[DFT (r2SCAN)] Co₃Ga₄ in R-3m: intraband plasma frequency = 3.19 eV, rms electron group velocity at E_F = 2.83 ×10⁵ m/s, ρλ = 15.6 ×10⁻¹⁶ Ω m², min. plasma freq. = 2.65 eV, maximum Drude plasma frequency = 3.42 eV, product of bulk resistivity and mean free path (ρ_0λ) along the optimal axis = 13.5 ×10⁻¹⁶ Ω m²
[DFT (r2SCAN)] BaSr₂Au₄ in I-42d: intraband plasma frequency = 2.32 eV, rms electron group velocity at E_F = 4.00 ×10⁵ m/s, ρλ = 38.9 ×10⁻¹⁶ Ω m², min. plasma freq. = 2.29 eV, maximum Drude plasma frequency = 2.38 eV, product of bulk resistivity and mean free path (ρ_0λ) along the optimal axis = 38.7 ×10⁻¹⁶ Ω m²
[r²SCAN+rVV10] TaSe in R-3m: intraband plasma frequency = 1.71 eV, rms electron group velocity at E_F = 2.50 ×10⁵ m/s, ρλ = 46.1 ×10⁻¹⁶ Ω m², min. plasma freq. = 0.64 eV, maximum Drude plasma frequency = 2.05 eV, product of bulk resistivity and mean free path (ρ_0λ) along the optimal axis = 32.7 ×10⁻¹⁶ Ω m²
[DFT (r2SCAN)] Ba2Au3ZnGe4 in P-4m2: intraband plasma frequency = 4.39 eV, rms electron group velocity at E_F = 6.77 ×10⁵ m/s, ρλ = 18.2 ×10⁻¹⁶ Ω m², min. plasma freq. = 2.75 eV, maximum Drude plasma frequency = 5.01 eV, product of bulk resistivity and mean free path (ρ_0λ) along the optimal axis = 14.1 ×10⁻¹⁶ Ω m²
[DFT (r2SCAN)] ordered NbW₂.₅Mo₂.₅ in C2/m: intraband plasma frequency = 6.69 eV, rms electron group velocity at E_F = 8.21 ×10⁵ m/s, ρλ = 9.44 ×10⁻¹⁶ Ω m², min. plasma freq. = 6.57 eV, maximum Drude plasma frequency = 6.78 eV, product of bulk resistivity and mean free path (ρ_0λ) along the optimal axis = 9.20 ×10⁻¹⁶ Ω m²
[DFT (r2SCAN)] CeCo₂Al₈ in Pbam: intraband plasma frequency = 1.51 eV, rms electron group velocity at E_F = 1.86 ×10⁵ m/s, ρλ = 43.9 ×10⁻¹⁶ Ω m², min. plasma freq. = 1.19 eV, maximum Drude plasma frequency = 1.86 eV, product of bulk resistivity and mean free path (ρ_0λ) along the optimal axis = 31.9 ×10⁻¹⁶ Ω m²
[DFT (r2SCAN)] Ta₆CrPt in I4/mmm: intraband plasma frequency = 4.40 eV, rms electron group velocity at E_F = 4.62 ×10⁵ m/s, ρλ = 14.0 ×10⁻¹⁶ Ω m², min. plasma freq. = 3.57 eV, maximum Drude plasma frequency = 4.76 eV, product of bulk resistivity and mean free path (ρ_0λ) along the optimal axis = 12.2 ×10⁻¹⁶ Ω m²
[DFT (r2SCAN)] Y₆Ni₂Al in Immm: intraband plasma frequency = 1.60 eV, rms electron group velocity at E_F = 1.59 ×10⁵ m/s, ρλ = 35.0 ×10⁻¹⁶ Ω m², min. plasma freq. = 1.49 eV, maximum Drude plasma frequency = 1.78 eV, product of bulk resistivity and mean free path (ρ_0λ) along the optimal axis = 29.5 ×10⁻¹⁶ Ω m²
[DFT (r2SCAN)] VMo2Al in Ama2: intraband plasma frequency = 2.32 eV, rms electron group velocity at E_F = 2.24 ×10⁵ m/s, ρλ = 22.7 ×10⁻¹⁶ Ω m², min. plasma freq. = 2.21 eV, maximum Drude plasma frequency = 2.41 eV, product of bulk resistivity and mean free path (ρ_0λ) along the optimal axis = 21.2 ×10⁻¹⁶ Ω m²
[DFT (r2SCAN)] FeGa₄Al in I4/mcm: intraband plasma frequency = 3.98 eV, rms electron group velocity at E_F = 5.49 ×10⁵ m/s, ρλ = 18.8 ×10⁻¹⁶ Ω m², min. plasma freq. = 3.50 eV, maximum Drude plasma frequency = 4.81 eV, product of bulk resistivity and mean free path (ρ_0λ) along the optimal axis = 14.3 ×10⁻¹⁶ Ω m²
[DFT (r2SCAN)] Fe₆Ge₂Si in P-62m: intraband plasma frequency = 3.32 eV, rms electron group velocity at E_F = 3.92 ×10⁵ m/s, ρλ = 23.7 ×10⁻¹⁶ Ω m², min. plasma freq. = 3.16 eV, maximum Drude plasma frequency = 3.62 eV, product of bulk resistivity and mean free path (ρ_0λ) along the optimal axis = 18.0 ×10⁻¹⁶ Ω m²
[DFT (r2SCAN)] Sr₃NiGa₃ in C2/m: intraband plasma frequency = 2.76 eV, rms electron group velocity at E_F = 3.59 ×10⁵ m/s, ρλ = 24.9 ×10⁻¹⁶ Ω m², min. plasma freq. = 1.40 eV, maximum Drude plasma frequency = 4.30 eV, product of bulk resistivity and mean free path (ρ_0λ) along the optimal axis = 10.9 ×10⁻¹⁶ Ω m²